Computed values

Q: What does r²SCAN give for the (10$\bar{1}$5)[1$\bar{2}$10] STGB in hcp Ti (remark: this method missed its lab check)?
A: The γ$_{GB}$ is 0.903 J/m² and the V$_{xs}$/A is 0.00 Å.